First-principles data

crystal & space group & system & functional & result \\
\hline
ε-silver vanadium oxide & C2/m, monoclinic & S substituting for O (site 2 of 6), with 9.09% sulfur & HSE06 hybrid DFT & avg. dopant–NN distance (2 neighbors) 2.234 Å; change in average atomic volume 24.69 % \\
Au3Ag2In & P-6m2, hexagonal & - & DFT (PBEsol) & density of electronic states g(E) within roughly 0.4 eV on either side of the Fermi level 0.305 states/eV per atom \\